Compound  Space group  System  Theory  Superconducting transition temperature from isotropic Eliashberg theory [K]
cubic Sc7O8  #225  spin-orbit: if heavy  isotropic Eliashberg theory in r²SCAN  4.2
rhombohedral MoTc6C  #148  spin-orbit: if heavy  isotropic Eliashberg theory in r²SCAN  22.8
tetragonal PbZr2O2  #139  -  isotropic Eliashberg theory in r²SCAN  2.8
hexagonal Pb3Sn  #194  -  isotropic Eliashberg theory in PBEsol  5.5